DFT results

Crystal; Case; Functional; Average Bader charge per Mg atom [e]; Average Bader charge per Hf atom [e]; Average Bader charge per Zr atom [e]; Average Bader charge per W atom [e]; Average Bader charge per O atom [e]
non-polar Pbcn phase of Hf0.5Zr0.5O2 with 6.25% of the cations replaced by Mg and 6.25% by W; fully relaxed, single Hf14Zr14Mg2W2O64 SQS; r2SCAN+rVV10; 1.77; 2.73; 2.70; 3.17; -1.34